Simulation summary

According to PBEsol on HSE06 geometries, Ti on Hf's site next to Zr on Hf's site in monoclinic HfO2 [P21/c] (charge +1, spin 1/2, about C1 symmetry, nucleus: Hf with 7 O at 2.03 to 2.27 Å, 2.27 Å from the atom with the most spin) has a ∫(ρ↑ − ρ↓) dV over the atom's Voronoi cell of -0.008 electrons.
At the DD-PBE0 on HSE06 geometries level, Mg on Hf's site next to Ta on Hf's site in HfZrO4 [Pc] (polar orthorhombic phase, Hf and Zr in alternate (001) planes, charge -2, spin 1/2, about C1 symmetry, nucleus: Hf with 7 O at 2.04 to 2.27 Å, 3.8 Å from the atom with the most spin) shows a ∫(ρ↑ − ρ↓) dV over the atom's Voronoi cell of 0.005 electrons.
According to PBEsol on HSE06 geometries, Ru_Si in 4H-SiC (4H polytype, charge +1, spin 1/2, on the hexagonal site of Si, about C1 symmetry, nucleus: Si with 4 C at 1.87 to 1.91 Å, 3.11 Å from the atom with the most spin) (remark: sensitive to the k-mesh) has a ∫(ρ↑ − ρ↓) dV over the atom's Voronoi cell of 0.014 electrons.